Simulation summary

r2SCAN+rVV10 gives the tetragonal Mn2Au (001)/tetragonal CdZnTe2 (100) [zincblende (110)] interface a shortest nearest-neighbor distance across the interface of 2.52 Å and an interfacial dipole shift of -0.174 eV.
r²SCAN gives O solute in Al at 500 K a free energy change per solute atom on segregation from the bulk to grain boundaries of -0.231 eV, a minimum segregation energy of -0.207 eV and a change in crystal volume due to one solute atom of 9.61 Å³.
r²SCAN predicts that Sr2Ti2Sb2OF2 (I4/mmm) has an incompressibility of 72 GPa.
r2SCAN+rVV10 gives the trigonal BaZnO2 (01-12)/rhombohedral CuGaO2 (01-12) interface a W_sep of 1.21 J/m^2, a shortest nearest-neighbor distance across the interface of 1.84 Å and an interfacial dipole shift of -0.361 eV.
r2SCAN+rVV10 gives Fm-3m MnS(100) on I4/mmm Ba2ZrS4(001) a W_sep of 0.711 J/m^2, a shortest nearest-neighbor distance across the interface of 2.46 Å and an interfacial dipole shift of 1.58 eV.
r2SCAN+rVV10 with HSE06 band edges gives a tetragonal ZnGeP2 (100)/kesterite Cu2ZnSnS4 (100) heterostructure a valence band offset (film relative to the substrate) of 0.00627 eV and a conduction band offset (film relative to the substrate) of 0.544 eV.
r2SCAN+rVV10 gives Fm-3m Co2FeAl(110) on Pm-3m PrCd(110), fit 4 a W_sep of 2.84 J/m^2, a shortest nearest-neighbor distance across the interface of 2.71 Å and a work function of the film minus that of the substrate of 1.45 eV.
r2SCAN+rVV10 predicts that bilayer BaPSe3 (remark: this method failed a lab check: work of separation) has a work of separation W_sep of 0.332 J/m^2.